compound & symmetry & case & method & remark & result \\
\hline
gaseous Mo(NH3) & - & name: amminemolybdenum & binary-encounter-Bethe (BEB) theory on G0W0 levels//ωB97X-D3(BJ) & not checked against measurements; a ground state's spin is unsure & ionization rate constant K$_{iz}$ for Maxwellian electrons at T$_e$ = 2 eV 3.4e-15 m³/s; ionization rate constant K$_{iz}$ for Maxwellian electrons at T$_e$ = 3 eV 1.3e-14 m³/s; ionization rate constant K$_{iz}$ for Maxwellian electrons at T$_e$ = 5 eV 4.4e-14 m³/s; ionization rate constant K$_{iz}$ for Maxwellian electrons at T$_e$ = 10 eV 1.3e-13 m³/s \\
amorphous indium gallium zinc oxide with an atomic ratio of In:Ga:Zn = 1:1:4 & - & O atom (bonded to 1 In and 3 Zn; 3.49 Å from the defect) at interstitial H (charge -1; as a hydroxyl; nearest metals Zn at 2.3 Å, Zn at 2.5 Å, Zn at 2.5 Å, Zn at 2.6 Å and Ga at 2.9 Å) & HSE06 on r²SCAN geometries & such values missed their lab check; a learned potential made the glass; it may ionize in a larger cell; metals trap two of the electrons, and in HSE06 such forms are almost never as stable as charge +1; includes a lasting rearrangement of the glass & ¹⁷O quadrupolar coupling constant C_Q 2.05 MHz \\
distorted form of the adsorbate-free c-TaN(100) surface & - & N atom (bonded to 2 C and Si, and to Ta of the surface; one of 2 alike) of intact adsorbed SiH(NMe2)3, adsorbed at a surface density of 0.65 × 10¹⁴ per cm² & r²SCAN+rVV10 & the thin slab distorts; the surface is metastable, as it has a lower form & N-C bond length (min) 1.47 angstrom; maximum bond distance r$_{max}$(N–C) 1.48 angstrom; d_N-Si 1.97 angstrom; adsorbate–surface N–Ta bond length 2.29 angstrom; height h above the top non-H atom of the adsorbate-free slab 1.7 angstrom \\
gaseous Si(OMe)3(OCH2CF3) & - & name: trimethoxy(2,2,2-trifluoroethoxy)silane & G0W0@ωB97X-D3(BJ)//ωB97X-D3(BJ) & - & E$_B$ of occupied level 19 (numbered from the HOMO, degenerate levels grouped) 18.4 eV; E$_B$ of occupied level 20 (numbered from the HOMO, degenerate levels grouped) 19.2 eV \\
wurtzite zinc oxide & P6$_3$mc & defect pair of a zinc vacancy and a lithium atom occupying a zinc lattice site, charge -1, spin 1, about C1 symmetry, nucleus: O with 3 Zn at 2.00 to 2.02 Å, 3.68 Å from the atom with the most spin & DD-PBE0 on HSE06 geometries & - & ¹⁷O isotropic hyperfine coupling constant -26.2 MHz; anisotropic part b of the ¹⁷O hyperfine interaction (A∥ = a$_{iso}$ + 2b) -62.2 MHz; nuclear quadrupole coupling constant of ¹⁷O -12.9 MHz; spin-up minus spin-down electron count in the atom's Voronoi cell 0.841 electrons \\
the reaction Hf(MeCp)(CH3)* → Hf(CH3)* + (MeCp)* on Si-terminated HfSi(210) (axes b < c < a) & - & - & rev-vdW-DF2 & this method missed its lab check & E$_{TS}$ − E$_{IS}$, with the adsorbed reactant as initial state 2.22 eV \\
zincblende indium arsenide & - & gold atom occupying an indium lattice site, neutral defect with 2 unpaired electrons & PBEsol (partly with r²SCAN force constants) + T-matrix and Boltzmann transport & the same calculation in r2SCAN missed its lab check; leaves out scattering by the defect's spin or reorientation; from a small supercell, whose images affect the defect strongly; the host's gap nearly or wholly closes in this functional & defect density threshold for 10% suppression of κ$_{ph}$ at T = 300 K 3.8e+18 per cm³; defect density threshold for 50% suppression of κ$_{ph}$ at T = 300 K 7.4e+19 per cm³ \\
Ge(111), with one Br on each top Ge atom & - & etch step Br2(g) → Br (on a further Br) + Br (on the site's neighbour Br and a further Br), with none of the surface's bonds parted (the first reaction of Br2 near the Ge-Ge back bond of (*Ge)3GeBr), 1.25 nm² cell & HSE06-D3(BJ)//r²SCAN+rVV10 with a ωB97M-V cluster correction & r2SCAN+rVV10 missed its lab check on barriers; a lower path may exist; another bond may react more easily & E$_{act}$ (adsorbed reactants → TS) 2.94 eV; transition state energy E$_{TS}$ referenced to the free reactants 2.74 eV; energy barrier for the reverse reaction 0.25 eV; effective barrier (largest energy rise from an earlier to a later state along the pathway) 2.94 eV \\
hydroxylated alpha-Al$_2$O$_3$ (0001) carrying 15.3 × 10¹⁴ bridging OH/cm² & - & band of the bend of OH bonded to two Al and Ru (the lower in wavenumber of 2 such; one mode per cell) at the reacting site after the step Ru(chd)(CO)3 → Ru(chd)(CO)2* + CO (chd = 1,3-cyclohexadiene), cell area 1.4 nm² & rev-vdW-DF2 & not checked against measurements; the product may have lower forms & infrared intensity per cell for polarization perpendicular to the surface 2.6 km/mol \\
amorphous indium gallium zinc oxide with an atomic ratio of In:Ga:Zn = 2:3:1 & - & O atom (bonded to 2 In, 1 Ga and 1 Zn; 3.64 Å from the defect) at interstitial H (charge -1; as a hydroxyl; nearest metals Zn at 2.4 Å, In at 2.5 Å, In at 2.5 Å, Ga at 2.7 Å and Ga at 2.7 Å) & r2SCAN & not checked against measurements; a learned potential made the glass; metals trap two of the electrons, and in HSE06 such forms are almost never as stable as charge +1; without the cell's charged background, about 0.2 eV higher per unit of positive charge; with the core hole its sign may differ & initial-state O 1s core-level shift (CLS) from the mean O binding energy in the defect-free film 0.59 eV; initial-state oxygen 1s core-electron binding energy minus that of the same atom without the defect -0.23 eV \\
hydroxylated monoclinic ZrO$_2$ ($\bar{1}$11) with a bridging OH density of 4.5 nm⁻² & - & reaction O-AlEt2* + H2O → O-AlEt(OH)* + C2H6 (co-reactant's ligand exchange; following O-H* + AlEt3 → O-AlEt2* + C2H6; the grafted Al is bonded to two O of the surface), 1.33 nm² supercell & RPBE//r²SCAN+rVV10 & not checked against measurements; other bonds change too & ΔE$_{rxn}$ (separated reactants → separated products) -2.20 eV; energy of the adsorbed products relative to the separated reactants, prior to desorption -1.97 eV; gaseous product desorption energy -0.23 eV \\
F-43m phase of BAs with Zn-for-B substitution at 3.12% of the B positions (doping level 1.1×10²¹ cm⁻³) & - & non-SOC calculation, ordered array of neutral impurities, host at its undoped r2SCAN lattice constants & HSE06 on r²SCAN geometries & not checked against measurements & ΔE$_{VBM}$ (doped minus undoped, host cores aligned) 0.270 eV; band-unfolding weight of the VBM state 85 %; VBM weight on Zn 5.0 %; shift of the conduction band minimum on doping, referenced to the host atomic cores 0.066 eV; spectral weight retained by the conduction band edge 97 %; zinc character of the conduction band edge 1.5 % \\
hydrogen-covered Si(001) with a (2×1) reconstruction & - & neutral In atom on Si's site, 2.36 nm² supercell & r²SCAN+rVV10 & its k-points omit Γ, so the gap may be too wide & highest occupied level of the slab (with In in the third atomic layer (between the dimer rows), relative to vacuum) -5.06 eV; lowest unoccupied level of the slab (with In in the third atomic layer (between the dimer rows), relative to vacuum) -4.89 eV; highest occupied level of the slab (with In in the third atomic layer (under a dimer row), relative to vacuum) -5.09 eV; lowest unoccupied level of the slab (with In in the third atomic layer (under a dimer row), relative to vacuum) -4.88 eV \\
perovskite-phase BaTiO$_3$ with Nb occupying 1 of the Ti sites and N occupying 1 of the O sites in 8 formula units & - & stress-free monoclinic Cm phase, most stable ordering found, pseudocubic frame with a ≤ b ≤ c & r²SCAN+rVV10 & not checked against measurements; the cell is polar, so this may be a frozen ferroelectric's response; includes local shifts around the defects & ionic polarization calculated from formal charges 25.2 μC/cm2 \\
hafnon (hafnium silicate) & - & tungsten interstitial & G0W0 from r²SCAN + r²SCAN relaxation energies & a lower state may be missing; spin-orbit coupling matters here, and is left out; less sure for a partly filled d or f shell; an unsure finite-size correction; a charge may not be stable; the host's gap may be too narrow; not converged with the cell's size; not checked against measurements & (4+/5+) charge transition level above the VBM 2.90 eV \\
hafnium nitride & Fm$\bar{3}$m & Ga$_{i}$ migration & r2SCAN & not checked against measurements & energy of the true interstitial relative to the lowest-energy configuration, in which it occupies a host site 3.38 eV \\